ZrSiC2 (P3m1), +2% biaxial strain in the (0001) plane, other dimensions held / MACE-MPA-0 (machine-learned potential) / energy relative to the unstrained cell 10.49 meV/atom / mean in-plane stress, positive in tension 5.945 GPa